[DFT (r2SCAN)] Ta2FeB2 in P4/mbm, C-on-B substitution, 1 in every 12 substituted: unit cell dimension a = 5.886 Å, unit cell dimension c = 3.228 Å, average distance from the dopant atom to the nearest neighboring atom = 1.710 Å, per-atom volume change ΔV/V0 = -0.576 %
[hybrid DFT (HSE06)] In2Ga2AlSb5 in I-4m2: unit cell dimension a = 4.465 Å, unit cell dimension c = 31.48 Å, theoretical density = 5.318 g/cm3, ⟨dNN⟩ = 2.707 Å, minimum interatomic distance = 2.681 Å
[DFT (r2SCAN)] HfNbCSn in P-3m1: unit cell dimension a = 3.303 Å, unit cell dimension c = 14.05 Å, theoretical density = 10.06 g/cm3, ⟨dNN⟩ = 2.426 Å, minimum interatomic distance = 2.212 Å
[DFT (PBEsol)] YInS2 in R3m: unit cell dimension a = 3.904 Å, unit cell dimension c = 22.40 Å, theoretical density = 4.513 g/cm3, ⟨dNN⟩ = 2.811 Å, mean bond length at the S site for 3-fold coordination = 2.720 Å